Computed values

DFT-PBEsol predicts that NbTaK₃SbO₉ (Amm2, orthorhombic) (remark: doubtful: the cell and its end members may not have kept one structure) has an energy of mixing from K3TaNb2O9 and K3TaSb2O9 in the Cmmm structure of -12.41 meV/atom.